Computed values

Ta2CN in P4/mmm was studied in r²SCAN, where its √⟨v_F²⟩ equals 10.08 10⁵ m/s, its intraband plasma frequency for a-axis polarisation equals 9.47 eV, its b-axis plasma energy ħω_p equals 9.47 eV and its plasma frequency ωp along c equals 9.22 eV.

Within r2SCAN+rVV10, Hf3ZnN in Cmcm is found to have a magnetization M of 0.00 Bohr magnetons per atom.

Hf2Zr3Ge2Sb2 in Cmcm was studied in r2SCAN+rVV10, where its density ρ equals 9.40 g/cc, its ΔE vs. competing phases equals 16 meV/atom, its cohesive energy equals 5.85 eV atom⁻¹ and its electronic density of states at the Fermi level N(EF) equals 0.41 per eV per atom.

The (110) surface of zinc-blende GeSi in F-43m was studied in r²SCAN, where its surface energy equals 1.44 J m⁻².

In2MoO6 in P42/mnm was studied in HSE06, where its enthalpy of formation equals -1.67 eV atom⁻¹.

MgGa2Te4 in I-4 was studied in r2SCAN+rVV10, where its enthalpy of formation equals -0.57 eV atom⁻¹.

Within r2SCAN's bands fitted to HSE06's (with spin-orbit coupling), Cu2MgSiSe4 in I-42m is found to have an Eg of the adopted band structure in HSE06 with spin-orbit interaction of 1.96 eV.

Sn2Te3 in R-3m was studied in r2SCAN+rVV10, where its phonon mean-free-path at a normalised accumulated thermal conductivity of 0.5 at 300 K (Peierls–Boltzmann equation, r²SCAN) equals 13.8 nm and its four-phonon (4ph) share of scattering among the phonons responsible for heat transport at 300 K from the Peierls–Boltzmann equation in r2SCAN equals 8.3 %.

TiAl3-type NbGa3 was studied in linear response in r2SCAN, where its λe-ph equals 0.11.

A15 Nb3Ge was studied in r²SCAN, where its density ρ equals 8.56 g/cc, its ΔE vs. competing phases equals 50 meV/atom, its cohesive energy equals 6.13 eV atom⁻¹ and its electronic density of states at the Fermi level N(EF) equals 1.34 per eV per atom. Experimentally, it has a density of 8.47 g/cm³ (β-W type, X-ray density).

Within r²SCAN, Si2BP (120) in Pna21 is found to have a VBM depth below vacuum of 5.05 eV.

Within r2SCAN+rVV10, Sr3Ir2Sn2 in Pbcm is found to have a volume of 26.6 Å³ per atom.

Within time-dependent r2SCAN, Ba2MnS3 in Pnma is found to have a main peak position of the TDDFT energy-loss function of 24.3 eV.

Within full matrix elements in PBEsol, on HSE06's bands, K4BeAs2 in R-3m is found to have a μe from full e–ph matrix elements of 95 cm² V⁻¹ s⁻¹.

argyrodite Cu8SiS6 (010) was studied in r²SCAN, where its surface energy equals 0.30 J m⁻².

Hf2Se3S3 in Pm was studied in r2SCAN+rVV10, where its bulk modulus B equals 39 GPa.

Within r²SCAN, Zr3O in R-3c is found to have an enthalpy of formation of -1.52 eV atom⁻¹.

Li2CaSiO4 in I-42m was studied in r2SCANh, where its calculated Eg^dir equals 7.67 eV, its density ρ equals 2.99 g/cc and its ΔE vs. competing phases equals -19 meV/atom.

Within r²SCAN, CdZn3Au2Ga2S8 in P1 is found to have a volume of 21.2 Å³ per atom.

GeSbTe3 in R3m was studied in r2SCAN+rVV10, where its modulus of rigidity (G) equals 11 GPa and its Young's modulus of elasticity equals 29 GPa.

Within r²SCAN, Ta6Zn7 (10-11) in R-3m is found to have a surface energy of 2.41 J m⁻².

ZrNi4Zn in F-43m was studied in r²SCAN, where its middle principal plasma frequency normalised by the highest equals 1, its fraction of incident solar radiation absorbed by a flat surface equals 37 %, its visible light transmittance of a film 10 nm thick equals 29 %, its −ε1/ε2 at 633 nm equals 0.43, its reflectance (633 nm) equals 63 % and its absolute reflectance anisotropy between polarizations at 633 nm equals 0 points.

Within r2SCAN+U, MgNiGe2O6 in C2/c (remark: without scattering by spins) is found to have a κL along a at 300 K (BTE, r2SCAN+U) of 11.45 W/m·K, a b-axis lattice thermal conductivity κl at T = 300 K from Boltzmann transport theory at the r²SCAN+U level of 10.79 W/m·K, a κL along c at 300 K (r2SCAN+U, phonon BTE) of 17.69 W/m·K, a largest eigenvalue of κ_lat (r2SCAN+U, phonon BTE, T = 300 K) of 19.32 W/m·K and an orientation-averaged κph at 300 K with all elements monoisotopic (Boltzmann transport, r2SCAN with a Hubbard U correction) of 13.97 W/m·K.

Within r²SCAN, K2NiF4-type Sr2VO4 (001) is found to have a surface energy of 0.73 J m⁻².

Within r²SCAN, NbMo2C2 in R-3m is found to have an enthalpy of formation of -0.28 eV atom⁻¹.

Sc2ZnN in P63/mmc was studied in Meep, on r2SCAN, where its wire grid polarizer contrast ratio at 365 nm equals 16.4 dB and its wire-grid polarizer transmittance at 365 nm equals 67 %.

Within r²SCAN, Ta3Al (001) in Cmcm is found to have a surface energy of 2.46 J m⁻².

AuSn5As4 in I4/mmm was studied in r²SCAN, where its volume equals 23.7 Å³ per atom.

Within Ziman's formula (on r2SCAN's electron-phonon coupling, with PBEsol's spin-orbit correction), Mg7Tl2 in P-31m is found to have a relative increase in electron-phonon resistivity with temperature at 300 K in r²SCAN (spin-orbit correction included, if any) of 0.352 % per K.

rock-salt ScAs in Fm-3m was studied in r²SCAN, where its minimum over directions of the phonon-limited resistivity ρ at 300 K (r2SCAN, with SOC correction if any) equals 18.03 micro-ohm cm.

Within BSE on r2SCAN, BaBiO(BO3) in Pnma (element: O, site: O2) is found to have a BSE depth of the lowest-energy O K-edge XAS peak below the CBM of 1.4 eV and a linear dichroism in O K-edge XAS of 5.60 Mb.

Within r²SCAN, NbNi5Cu2 in I4/mmm is found to have a density ρ of 9.28 g/cc, a ΔE vs. competing phases of 28 meV/atom, a cohesive energy of 4.80 eV atom⁻¹ and an electronic density of states at the Fermi level N(EF) of 0.43 per eV per atom.